Computed values

| crystal | space group | system | method | remark | result |
|---|---|---|---|---|---|
| FeMn<sub>4</sub>Te<sub>5</sub> | R-3m | - | r2SCAN | - | largest atomic moment 4.48 μB; magnetisation 0.19 T; lead of parallel spins over the best other order -122 meV per magnetic atom |
| Nb<sub>8</sub>Zr(210) slab | I4/mmm | - | r2SCAN | - | surface energy 2.15 J/m2 |
| Nb3CuB3 | Cmcm | - | r2SCAN | - | formation energy -0.63 eV/atom |
| Mg5ZnSb2As2 | P3m1 | - | HSE06 | - | theoretical band gap 0.65 eV |
| NiGeO3 | R-3 | - | r²SCAN+U | - | formation energy -1.66 eV/atom |
| RuV | P4/nmm | - | r2SCAN | - | magnetic moment 0.00 μB/atom |
| AgLi<sub>3</sub>Pb<sub>2</sub>Te<sub>4</sub> | P3m1 | - | r²SCAN+rVV10 | - | shear modulus 18 GPa; Young's modulus 47 GPa |
| Al<sub>3</sub>FO<sub>12</sub>Si<sub>3</sub>Tl<sub>4</sub> | P-43n | temperature: 300 | Boltzmann equation in the hybrid HSE06 | - | mean lattice thermal conductivity at 300 K by the Boltzmann equation in HSE06 1.58 W/(m K); lattice thermal conductivity in its worst direction at 300 K by the Boltzmann equation in HSE06 1.58 W/(m K); ratio of the best direction's lattice thermal conductivity to the worst's at 300 K by the Boltzmann equation in HSE06 1.00; mean width of the phonons, as a share of their frequency, in HSE06 at 300 K 4.9 %; share of the lattice thermal conductivity that is tunnelling between modes in HSE06 at 300 K 37 % |
| Hf<sub>2</sub>In<sub>8</sub>O<sub>15</sub>(001) slab | C2/c | - | r2SCAN | perhaps lowered by a distortion | surface energy 0.55 J/m2 |
| AsCl<sub>2</sub>La<sub>2</sub> | R-3m | - | LDA | - | volume 27.9 Å³/atom |
| Ir<sub>4</sub>Si<sub>5</sub> | P2<sub>1</sub>/m | - | r2SCAN | - | bulk modulus 218 GPa |
| As<sub>4</sub>In<sub>2</sub>SnZn | I-4 | - | rev-vdW-DF2 | - | density 5.42 g/cm³; energy above competing phases 2 meV/atom |